First-principles data

## orthorhombic TaIrSi2 (Pmc21)
LDA results
formation energy: -0.36 eV/atom

## tetragonal LaYAl2O6 (P4/mmm), +0.8% uniaxial strain parallel to [001]
SevenNet-l3i5 (machine-learned potential) results
volume per atom: 10.7 Å3/atom

## tetragonal YTiGe (P4/nmm), (001) in-plane biaxial strain of -2.4%
GGA-PBEsol results
out-of-plane strain ε⊥ for the (001) orientation: 1.652 %

## trigonal Ga5AlP4As2 (P3m1)
GGA-PBE results
remark: without LO-TO splitting
ω_max(Γ): 442 cm⁻¹

## orthorhombic SrSnO3 (Imma), (001) in-plane biaxial strain of -4.5%
rigid-ion Morse (force field) results
remark: without LO-TO splitting
ω_max(Γ): 932 cm⁻¹

## orthorhombic Ni3Cu3Sn2 (Pmm2), +1% uniaxial strain parallel to [001]
MACE-MPA-0 (machine-learned potential) results
volume per atom: 13.6 Å3/atom

## monoclinic HfZrO4 (P21/c)
GGA-PBEsol results
calculated density: 7.387 g/cc
mean nearest-neighbour distance: 2.078 angstrom
lattice constant a: 5.802 angstrom
unit-cell edge length b: 4.828 angstrom
lattice parameter c: 5.801 angstrom
β angle of the conventional unit cell: 112.6 °

## SnPb3 (P3m1), at 0.5 GPa
LDA results
lattice constant a: 4.702 angstrom
lattice parameter c: 7.775 angstrom
calculated density: 8.259 g/cc
mean nearest-neighbour distance: 2.878 angstrom
shortest Pb nearest-neighbour distance: 2.868 angstrom
maximum first-shell bond length around lead: 2.935 angstrom

## cubic HfNF (F-43m)
LDA results
formation energy: -2.75 eV/atom

## Pt2Co2GeSi3 (Pm), +2.4% biaxial strain in the (001) plane
GGA-PBEsol results
density of states within about 0.2 eV of the Fermi energy: 0.255 states/eV per atom
E(ε) − E(0): 15.07 meV/atom
mean in-plane stress (negative in compression): 7.163 GPa

## ZrHf3O8 (C222)
LDA results
remark: doubtful: it includes the strain energy of another functional's geometry
formation energy: -3.81 eV/atom

## hexagonal TlPb2 (P6/mmm)
r²SCAN results
volume per atom: 31.1 Å3/atom

## rhombohedral InGaPAs (R3m)
PET-OMat-S (machine-learned potential) results
K0: 58 GPa

## Au3Cu2Ag3 (P-4m2), +1.5% biaxial strain in the (001) plane
GGA-PBE results
E(ε) − E(0): 1.854 meV/atom
mean in-plane stress (negative in compression): 1.199 GPa

## WMoSeTe3 (P3m1), -0.5% biaxial strain in the (0001) plane
LDA results
remark: doubtful
hole eff. mass (directional harmonic avg.): 1.518 mₑ

## In3AlB2N6 (Cm), at 5 GPa
r²SCAN results
calculated Eg^dir: 1.044 eV

## trigonal ScIn3O6 (P-3m1)
HSEsol results
calculated Eg: 2.54 eV

## hexagonal V2S3Se (P-6m2), P-6m2 ordering, 20% unlike pairs
LDA results
density of states within about 0.4 eV of the Fermi energy: 0.692 states/eV per atom
DOS spin polarization near EF: -6.02 %
largest single-site spin moment (m_max): 0.512 Bohr magnetons

## monoclinic LuGaO3 (C2/m)
GGA-PBE results
CBM effective mass: 0.34 mₑ

## spinel V3O4, (001) in-plane biaxial strain of +1.2%
GGA-PBEsol results
calculated density: 4.857 g/cc
mean nearest-neighbour distance: 1.957 angstrom
maximum first-shell bond length around vanadium: 2.042 angstrom
out-of-plane strain ε⊥ for the (001) orientation: 1.224 %

## tetragonal CuInSn (I4mm)
r²SCAN+D3(BJ) results
calculated Eg: 0.00 eV

## monoclinic HfMoTi2O8 (C2/m)
GGA-PBEsol results
calculated density: 6.236 g/cc
mean nearest-neighbour distance: 1.976 angstrom
lattice constant a: 9.370 angstrom
unit-cell edge length b: 6.056 angstrom
lattice parameter c: 4.676 angstrom
β angle of the conventional unit cell: 90.48 °

## cubic B4SbP3 (P-43m), under biaxial strain of +3% in the (110) plane, other dimensions fixed
GGA-PBE results
CBM effective mass: 0.33 mₑ

## monoclinic Ta5HfC3Si3 (Cm)
GGA-PBEsol results
calculated density: 11.96 g/cc
mean nearest-neighbour distance: 2.261 angstrom
lattice constant a: 19.79 angstrom
unit-cell edge length b: 3.134 angstrom
lattice parameter c: 5.535 angstrom
β angle of the conventional unit cell: 103.2 °